Simulation summary

compound & space group & system & method & remark & result \\
\hline
Ta2AuC & P63/mmc & - & r²SCAN & - & field gradient Vzz (Au) -42.6 ×10²¹ V/m²; field gradient's asymmetry (Au) 0.00 \\
BiMgSr$_2$P & Cmc2$_1$, No. 36 & - & HSE06+SOC & - & undoped Seebeck coefficient (c, 900 K) 6 μV/K \\
a-Al$_{0.8}$Sr$_{0.2}$O$_{1.02}$N$_{0.25}$/InP stack & - & - & r²SCAN & a learned potential made the glass; this method failed its lab check & insulator density 3.306 g/cm³; insulator's optical permittivity 3.032 \\
beta-tellurium(IV) oxide & - & copper at an interstitial site (Cu$_\text{i}$) & r²SCAN+rVV10 with HSE06 band edges & further charges may be stable & classical barrier to nonradiative capture (electron capture at charge +2) 0.15 eV \\
CaNi$_2$O$_5$ & Pmmn, No. 59 & - & r²SCAN+U shifted to the HSE06 gap & - & direct absorption at 589 nm 15 per μm \\
Pd(110)/single-layer InSe contact & - & - & r²SCAN+rVV10 & - & change of vacuum level on adding the sheet -0.056 eV \\
tetragonal AlGaAs$_2$(001) [zincblende (100)]/chalcopyrite MgGeP$_2$(001) heterojunction & - & - & r²SCAN+rVV10 with HSE06 band edges & - & valence offset (film less substrate) 0.46 eV; conduction offset (film less substrate) 0.12 eV \\
2H-MoS2 & P63/mmc & Er on Mo's site & HSE06 & further charges may be stable; 4f levels left out; this method failed its lab check on such levels & transition level below conduction band (0/-1) 1.24 eV \\
HgCsIBr$_2$ & P2$_1$/m, No. 11 & - & r²SCAN+rVV10 & - & quadrupole coupling size (Hg) 436 MHz; highest NQR line (Hg) 226 MHz \\
Ga$_2$Ir$_2$CoMnV$_2$ & P$\bar{4}$m2, No. 115 & - & r²SCAN+SOC & - & orbital moments (spins along c, V) 0.003 μB; orbital moments (spins along c, Mn) 0.029 μB; orbital moments (spins along c, Co) 0.027 μB; orbital moments (spins along a, V) 0.013 μB; orbital moments (spins along a, Mn) 0.015 μB; orbital moments (spins along a, Co) 0.030 μB \\
Zr$_5$Pb$_3$/AlGaAs$_2$(110) & - & - & r²SCAN with HSE06 band edges & this method failed its lab check & electron barrier 0.62 eV; hole barrier 1.12 eV \\
Ba$_4$GeO & C2/c, No. 15 & - & r²SCAN & - & formation energy -1.20 eV/atom \\
Ba2NH & R-3m & interstitial N & r²SCAN with HSE06 band edges & further charges may be stable & transition level above valence band (+1/-1) 1.02 eV; transition level below conduction band (+1/-1) 0.96 eV \\
Zr3Au4Sn4 & I-42m & - & r²SCAN & - & field gradient Vzz (Au) 5.59 ×10²¹ V/m²; field gradient's asymmetry (Au) 0.44; quadrupole coupling size (Au) 74.0 MHz; highest NQR line (Au) 38.2 MHz \\
CuPt$_2$Cr & P4/mmm, No. 123 & - & r²SCAN & - & field gradient Vzz (Cr) 0.03 ×10²¹ V/m²; field gradient Vzz (Pt) 10.4 ×10²¹ V/m²; field gradient's asymmetry (Pt) 0.50 \\
Y2ScN3 & P-3m1 & Sc on Y's site, in the growth that favours it most & r²SCAN with HSE06 band edges & - & formation energy with Fermi level at valence band top (charge 0) 0.23 eV \\
IrSbTe & Pca2$_1$, No. 29 & - & r²SCAN & - & field gradient Vzz (Ir) -8.49 ×10²¹ V/m²; field gradient's asymmetry (Ir) 0.11; quadrupole coupling size (Ir) 168 MHz; highest NQR line (Ir) 84.0 MHz \\
FeAgF$_4$ & Cmcm, No. 63 & - & r²SCAN+SOC & - & orbital moments (spins along [0.04 1 0], Fe) 0.014 μB; orbital moments (spins along c, Fe) 0.013 μB \\
Tl2TmNpSe4 & P2/m & - & r²SCAN+rVV10 & - & sizes of spin moments without 4f moments (with spin-orbit coupling, Np) 3.55 μB \\
NaPb2IrO6 & R3 & - & r²SCAN & - & quadrupole coupling size (Ir) 85.7 MHz; highest NQR line (Ir) 42.9 MHz \\
AuPd$_6$Ni$_2$ & C2/m, No. 12 & - & r²SCAN+SOC & - & magnetic anisotropy constant 0.40 MJ/m³; magnetic anisotropy energy 0.16 meV per magnetic atom; magnetic anisotropy field 3.1 T; magnetic hardness parameter 2.19; bound on the energy product 21 kJ/m³ \\
BaRhIrSb2 & I-4m2 & - & r²SCAN+rVV10 & - & quadrupole coupling size (Ir) 38.8 MHz; highest NQR line (Ir) 19.4 MHz \\
NaPSe$_4$ & Ama2, No. 40 & - & r²SCAN+rVV10 shifted to the HSE06 gap & - & refractive index at long wavelengths 4.17; refractive index at 589 nm 2.38 \\
Bi$_2$IrSc$_4$ & I4/mcm, No. 140 & - & r²SCAN & - & quadrupole coupling size (Ir) 413 MHz; highest NQR line (Ir) 207 MHz; field gradient's asymmetry (Bi) 0.06 \\